First-principles data

Mo4AuGeC2 (P-6m2) by PET-OMAD-S (machine-learned potential) -> average volume per atom 13.3 Å³ per atom
NiGe2 (nickel germanide) (C2/m) by r2SCAN-L (remark: doubtful: it includes the strain energy of another functional's geometry) -> formation energy -0.01 eV per atom
Ba-Bi compound BaBi2 (C2/m) by DFT-r2SCAN -> shortest interatomic distance involving Bi 3.125 Å
Rb2CsRhF6 (rubidium cesium rhodium fluoride) (Fm-3m) by DFT-HSE06 -> formation energy -2.49 eV per atom
Ba2HfBiO6 (barium hafnium bismuth oxide) (P-1) by DFT-PBEsol -> average volume per atom 15.3 Å³ per atom
Cu2TiO4 (copper titanium oxide) (Fd-3m), with the lattice vectors of Fe2TiO4 by DFT-r2SCAN -> net magnetic moment μ 0.29 Bohr magnetons per atom
Sc3WHf3N8 (scandium tungsten hafnium nitride) (R-3m) by MACE-MPA-0 (machine-learned potential) -> bulk modulus K 211 GPa
Hf-Mo compound Hf4Mo (C2/m) by vdW-DF-cx -> theoretical Eg 0.00 eV
InGaPSb (R3m), -3% uniaxial strain along [11-20] by SevenNet-l3i5+D3(BJ) (machine-learned potential) -> average volume per atom 26.7 Å³ per atom
IrOBr (Pmmn) by r2SCAN+D3(BJ) -> theoretical minimum direct band gap 0.699 eV
Zr-Co-Cu compound Zr3Co2Cu3 (P-62m), ε_[0001] = -2.25%, uniaxial by DFT-PBEsol -> density of states within about 0.2 eV of the Fermi energy 0.882 states/eV per atom, strain energy 1.393 meV per atom, longitudinal stress in uniaxial tension (+) or compression (−) -1.715 GPa
PbHgS2 (lead mercury sulfide) (P3m1) by DFT-r2SCAN -> formation energy -0.40 eV per atom
C2H4N2Te2 (P21/c) by evGW0@r2SCAN -> theoretical minimum direct band gap 2.944 eV
TiSnPtTe6 (titanium tin platinum telluride) (Cm), (010) biaxial strain, ε = -3.6% by SCAN -> density of states within about 0.2 eV of the Fermi energy 0.201 states/eV per atom
Sn2Se (tin selenide) (P6_3/mmc) by PET-MAD-S 1.6 (machine-learned potential) -> modulus of rigidity (Hill average) 11.51 GPa, E_VRH 31.86 GPa, C11 58.69 GPa, C12 38.30 GPa, C13 37.62 GPa, C33 68.52 GPa
La2SiBr2 (R-3m) by r2SCAN+rVV10 -> theoretical Eg 0.52 eV